Calculated properties

La₃BiO₄Se₃ (space group Amm2); DFT (r2SCAN); theoretical band gap 1.73 eV
Li₂PbSiO₄ (space group I-42m); hybrid DFT (HSE06); theoretical band gap 4.43 eV
In7GeCAs7S32 (space group P1); hybrid DFT (HSE06); theoretical band gap 2.54 eV
Al2(TeO3)3 (space group P63/m); hybrid DFT (HSE06); theoretical band gap 5.26 eV